First-principles data

Ni2Y2Si (C2/c, #15) / r2SCAN meta-GGA / compression modulus: 105 GPa